Computed values

DD-PBE0 on HSE06 geometries predicts that a substitutional Hf atom in C (space group Fd-3m) (charge +1, spin 1/2, about Cs symmetry, nucleus: C with 4 C at 1.51 to 1.60 Å and 1 Hf at 2.27 Å, 1.53 Å from the atom with the most spin, mean of 2 alike) has a ¹³C isotropic hyperfine parameter a<sub>iso</sub> of -7.10 MHz, a dipolar ¹³C hyperfine coupling constant T (A∥ = a<sub>iso</sub> + 2T) of 1.77 MHz and a N↑ − N↓ in the atom's Voronoi cell of 0.003 electrons.

r2SCAN on HSE06 geometries gives a pair made of a substitutional Ti impurity at the Si site and the F interstitial in 4H-SiC (space group P6<sub>3</sub>mc) (4H polytype, charge 0, spin 1/2, on the quasi-cubic site of Si, about Cs symmetry, nucleus: C with 4 Si at 1.86 to 1.89 Å, 3.89 Å from the atom with the most spin, mean of 2 alike) (remark: this charge is never the stable one; in a test radical the isotropic part was over 25% off the all-electron value) a ¹³C isotropic hyperfine parameter a<sub>iso</sub> of 15.4 MHz and a dipolar ¹³C hyperfine coupling constant T (A∥ = a<sub>iso</sub> + 2T) of 1.02 MHz.